DFT results

compound, symmetry, functional, MAE density [MJ/m³], magnetic anisotropy energy (MAE) [meV per magnetic atom]
orthorhombic TaV₆Ru₅, "Immm, #71", r2SCAN+SOC, 0.070, 0.012